Formula & Space group & System & Functional & Remark & Result \\
\hline
NiCuAl4 & P3m1 & -2% biaxial strain in the (10-10) plane & PBEsol & - & near-Fermi-level density of states (DOS, window half-width ≈ 0.2 eV) 0.336 states/eV per atom; mean in-plane stress σ_∥ (positive = tensile) -4.216 GPa \\
MnRu3 & Pmmn & +2.4% biaxial strain in the (001) plane & PET-OMat-S (machine-learned potential) & - & strain energy 22.01 meV/atom; mean in-plane stress σ_∥ (positive = tensile) 10.46 GPa \\
tetragonal Ta2Ir5RuGe4 & I4/mmm, no. 139 & - & HISS & - & near-Fermi-level density of states (DOS, window half-width ≈ 0.4 eV) 0.242 states/eV per atom \\
LuAgMo2O8 & P-3m1 & at 5 GPa & r²SCAN+SOC & doubtful & m_h* (harmonic average over directions) 5.919 m_e \\
monoclinic Cu2SiSe3 & Cc, no. 9 & - & PBEsol & - & computed bandgap 0.3 eV \\
tetragonal V5Ru3 & P4/mmm, no. 123 & biaxially strained by +2.25% in the (001) plane & LDA & - & computed bandgap 0.0 eV \\
tetragonal Au2NiSn & P4/mmm, no. 123 & - & HSE06 & - & mean atomic volume 17 Å^3/atom \\
rhombohedral UCaO4 & - & - & optB88-vdW & doubtful & m_e* 3.79 m_e \\
orthorhombic La4NiPdN4 & Cmmm, no. 65 & biaxially strained by +2.4% in the (001) plane & PBEsol+DMFT & - & maximum long-time d-shell magnetic moment in the paramagnetic phase 0.000 μ_B; highest instantaneous on-site magnetic moment of the d electrons 0.767 μ_B; quasiparticle mass renormalisation 1.010 \\
Y4SeTe5 & C2/m & +2.4% biaxial strain in the (010) plane & HSE06 & - & computed bandgap 0.4 eV \\
triclinic C5H8BrIN2OTe & P-1, no. 2 & - & rVV10 & - & G_Hill 5.75 GPa; Young's modulus (Voigt–Reuss–Hill average) 15.30 GPa; Poisson's ratio from the Hill-averaged bulk and shear moduli 0.330 \\
orthorhombic Co3Cu3Sn2 & Pmmm, no. 47 & - & PBEsol & - & maximum distance from Sn to its first-shell neighbors 2.667 Å \\